Hf₂InGa₂ (P4/mbm), (2 1 0) slab | r²SCAN | surface energy γ 1.38 J/m2
Sc2Ir5SiB2 (P4/mbm), (110) surface | r²SCAN | surface energy γ 2.18 J/m2